Computed values

r2SCAN+D4 gives In2MgP2 [P63/mmc] a mean atomic volume of 22.6 A^3/atom.
r²SCAN gives the v_Se^0 defect (site 1 of 3) in HgS3Se3Zn5 [Pmm2] (24 atoms per supercell) a calculated width of the largest electronic gap close to E_F of 1.963 eV and a calculated energy gap between occupied and unoccupied states of 1.963 eV.
r2SCAN+rVV10 predicts that the Sb_Cu defect (site 1 of 2) in enargite AsCu3S4 (1/12 substitution) (remark: doubtful: it includes the strain energy of another functional's geometry) has a substitutional energy of 1.87 eV.
MS-PBEl predicts that the C_N defect in ordered Sr2NBr0.5I0.5 [R-3m] (1/8 substitution) has a calculated energy gap between occupied and unoccupied states of 0.823 eV.
HSE06 predicts that RuNi2Ga3 [P4/mmm] has a N(E) within ~0.4 eV of E_F of 0.267 states/eV per atom.
r²SCAN predicts that a neutral Se vacancy (next to 2 Cr and 1 Nb) in a sheet of NbCr2Se6 (27-atom cell) has a N(E) within ~0.4 eV of E_F of 0.293 states/eV per atom, a spin polarization around the Fermi energy of 27.95 % and a largest single-site spin moment (m_max) of 2.765 μB.
HSE06 predicts that Ca2IKO6 [R3] has a calculated width of the largest electronic gap close to E_F of 4.625 eV and a calculated energy gap between occupied and unoccupied states of 4.625 eV.
r²SCAN predicts that the FeGa2Y8 (110) surface [C2/m] (4.8-Å-thick slab) has a work function of 2.93 eV.
r²SCAN predicts that the v_Ge^0 defect in GeSc4Se3 [I4/mmm] (32 atoms per supercell, pure elements as reference) has an E_f of 3.04 eV.
r²SCAN predicts that a neutral Hf-on-Zr antisite (site 1 of 5) in HfZr12Zn3 [P4/mmm] (32-atom cell, from the pure elements) has an E_f of -0.02 eV.
PBEsol predicts that the GeNi3 (100) surface [I4/mmm] (7.2-Å-thick slab) has a work function of 4.90 eV.
PBEsol predicts that the (11-20) surface of CuCrS2 [R3m] (3.5 Å film) has a surface energy σ of 0.56 J/m2.
HSE03 gives the Ta_Hf defect (site 1 of 3) in Hf3S8V [P2/m] (1/6 substitution) a total spin magnetic moment of the cell of 2.788 μB and a largest single-site spin moment (m_max) of 1.319 μB.
PBEsol predicts that the Te_As defect (site 7 of 8) in As4BGaIn2 [Pm] (1/16 substitution) (remark: doubtful) has a substitutional energy of 0.39 eV.
HISS+SOC predicts that the CuMgNiY (110) surface [F-43m] (9.2-Å-thick slab) has a calculated bandgap of 0.00 eV.
r²SCAN gives the MoTa4 (0001) surface [R-3m] (14.1-Å-thick slab) a work function of 3.59 eV.
HSE06 gives the CdCl6InRb (11-20) surface [P312] (10.0-Å-thick slab) a calculated minimum direct energy gap of 4.656 eV.
HISS predicts that the AgBaZn2 (11-20) surface [R3m] (9.0-Å-thick slab) has a N(E) within ~0.2 eV of E_F of 0.670 states/eV per atom.
HISS gives a 2D form of CeH2O6P2 [P-3m1] (layer count 2) an ionization energy of 8.48 eV.
PBEsol gives a neutral Sb vacancy (site 2 of 6) in InAl5Sb6 [Pm] (24-atom cell) a calculated energy gap between occupied and unoccupied states of 0.000 eV.
r²SCAN predicts that the v_Sn^0 defect (site 1 of 2) in ordered Rb0.5K0.5SnBi [P3m1] (24 atoms per supercell, pure elements as reference) (remark: doubtful) has an E_f of 1.38 eV.
r2SCAN+D3(BJ) gives ordered In0.75Ga0.25Se0.5S0.5 [Cm] a unit-cell parameter a of 11.26 Å, a cell parameter along the b axis of 3.912 Å and a length of lattice vector c of 9.572 Å.
LDA predicts that the Cd2InNaS4 (100) surface [I-42m] (6.0-Å-thick slab) has an ionization energy of 5.53 eV.
r²SCAN gives ordered GaP0.375As0.25Sb0.375 [P3m1] a unit-cell parameter a of 4.063 Å and a length of lattice vector c of 26.85 Å.